With WC, we obtain for the (10-10) facet of NbW2 in #164 (15.6-Å-thick slab) a calculated Eg of 0.00 eV. With HSE12s, we obtain for SnSi3O8 in P3m1 a calculated Eg of 5.56 eV.